We ran DFT-r2SCAN on the (112) face of iridium platinum copper silicide IrPt14CuSi8 [P-42m, tetragonal] and found that its r2SCAN molecular adsorption energy of CH4 is -0.13 eV.
When the (110) face of gallium tantalum oxide GaTaO4 [I41md, tetragonal] is calculated with DFT-r2SCAN, the r2SCAN molecular adsorption energy of CH4 is -0.15 eV.
When the (100) face of lutetium iridium boride LuIr4B4 [P42/n, tetragonal] is calculated with DFT-r2SCAN, the r2SCAN molecular adsorption energy of CH4 is -0.39 eV.
When the (111) face of lanthanum iridium boride LaIr2B2 [Fddd, orthorhombic] is calculated with DFT-r2SCAN, the r2SCAN molecular adsorption energy of CH4 is -0.21 eV.
When the (11-1) face of yttrium rhodium silicide Y2Rh2Si [C2/c, monoclinic] is calculated with DFT-r2SCAN, the r2SCAN molecular adsorption energy of CH4 is -0.22 eV.
We ran DFT-r2SCAN on the (100) face of strontium germanide Sr5Ge2 [C2/c, monoclinic] and found that its r2SCAN molecular adsorption energy of CH4 is -0.10 eV.
We ran DFT-r2SCAN on the (130) face of barium lanthanum oxide BaLa2O4 [Cmcm, orthorhombic] and found that its r2SCAN molecular adsorption energy of CH4 is -0.14 eV.
We ran DFT-r2SCAN on the (11-21) face of DyPtIn intermetallic [P-62m, hexagonal] and found that its r2SCAN molecular adsorption energy of CH4 is -0.25 eV.
We ran DFT-r2SCAN on the (112) surface of LaWN2 [Pnma] and found that its r2SCAN molecular adsorption energy of CH4 is -0.20 eV.
We ran DFT-r2SCAN on ThB2C2(001) [P4/mbm, tetragonal] and found that its r2SCAN molecular adsorption energy of CH4 is -0.08 eV.
We ran DFT-r2SCAN on the (100) face of Na4Mg4RuBi3 intermetallic [P-1, triclinic] and found that its r2SCAN molecular adsorption energy of CH4 is -0.09 eV.
We ran DFT-r2SCAN on the (01-12) face of palladium telluride Pd7Te2 [R-3, rhombohedral] and found that its r2SCAN molecular adsorption energy of CH4 is -0.20 eV.
When the (01-12) surface of CuZn32Se32 [R3m] is calculated with DFT-r2SCAN, the r2SCAN molecular adsorption energy of CH4 is -0.09 eV.
When gamma-LiAlO2(100) is calculated with DFT-r2SCAN, the r2SCAN molecular adsorption energy of CH4 is -0.20 eV.
We ran DFT-r2SCAN on rhombohedral Ir3Te8(10-11) and found that its r2SCAN molecular adsorption energy of CH4 is -0.07 eV.
We ran DFT-r2SCAN on the (111) face of CeCu4Ag intermetallic [F-43m, cubic] and found that its r2SCAN molecular adsorption energy of CH4 is -0.24 eV.
We ran DFT-r2SCAN on LaB2C2(001) [P4/mbm, tetragonal] and found that its r2SCAN molecular adsorption energy of CH4 is -0.11 eV.
We ran DFT-r2SCAN on Ca4ThB10C10(001) [P4/m, tetragonal] and found that its r2SCAN molecular adsorption energy of CH4 is -0.25 eV.
We ran DFT-r2SCAN on the (011) surface of Co3NiAlSi3 [Pm] and found that its r2SCAN molecular adsorption energy of CH4 is -0.07 eV.
We ran DFT-r2SCAN on the (001) surface of InNb5Te3 [Cm] and found that its r2SCAN molecular adsorption energy of CH4 is -0.12 eV.
We ran DFT-r2SCAN on CdSiN2(100) [Pna21, orthorhombic] and found that its r2SCAN molecular adsorption energy of CH4 is -0.18 eV.
We ran DFT-r2SCAN on the (11-1) surface of HfTiO4 [P2/c] and found that its r2SCAN molecular adsorption energy of CH4 is -0.12 eV.
When the (0001) surface of TcGaAl [P3212] is calculated with DFT-r2SCAN, the r2SCAN molecular adsorption energy of CH4 is -0.17 eV.
When the (201) face of Sm2Pt2In intermetallic [P4/mbm, tetragonal] is calculated with DFT-r2SCAN, the r2SCAN molecular adsorption energy of CH4 is -0.22 eV.
When the (10-14) face of scandium tantalum carbide ScTaC2 [R-3m, rhombohedral] is calculated with DFT-r2SCAN, the r2SCAN molecular adsorption energy of CH4 is -0.13 eV.
We ran DFT-r2SCAN on wurtzite-derived ZnTiN2(100) and found that its r2SCAN molecular adsorption energy of CH4 is -0.47 eV.
We ran DFT-r2SCAN on the (111) face of lanthanum titanium vanadium oxide La2TiVO6 [P21/c, monoclinic] and found that its r2SCAN molecular adsorption energy of CH4 is -0.23 eV.
When the (301) face of palladium telluride Pd8Te [I4/mmm, tetragonal] is calculated with DFT-r2SCAN, the r2SCAN molecular adsorption energy of CH4 is -0.11 eV.
We ran DFT-r2SCAN on NaAlGeO4(100) [I-4, tetragonal] and found that its r2SCAN molecular adsorption energy of CH4 is -0.25 eV.
We ran DFT-r2SCAN on the (100) face of Rh5Bi8 intermetallic [P-1, triclinic] and found that its r2SCAN molecular adsorption energy of CH4 is -0.34 eV.
When LiAlSi3O8(001) [P-1, triclinic] is calculated with DFT-r2SCAN, the r2SCAN molecular adsorption energy of CH4 is -0.58 eV.
We ran DFT-r2SCAN on the (110) face of aluminum vanadium oxide Al2VO4 [P4122, tetragonal] and found that its r2SCAN molecular adsorption energy of CH4 is -0.26 eV.